Simulation summary

r2SCAN+D3(BJ)-ATM run on CuGe3As4 (Pmn21), Sb substituting for As (site 1 of 3), 1 in 16 finished: ΔE_sub = 0.4 eV
PET-OMat-S (machine-learned potential) run on triclinic Ir₃Ti₄ (P1̄, #2), neutral Ir vacancy (site 3 of 3), 28-atom simulation cell, Ti-rich chemical potentials finished: E_form = 0.4 eV
PBEsol run on cubic Au₇Ca (Fm3̄m, #225), neutral Au vacancy (next to 10 Au and 2 Ca), 32-atom simulation cell, Au-rich chemical potentials finished: E_form = 0.5 eV
r2SCAN run on orthorhombic In₂Ba₃Ge₂(100) surface (Immm, #71), t_film = 11.2 Å finished: electronic density of states near the Fermi level (within about 0.2 eV) = 0.988 states/eV per atom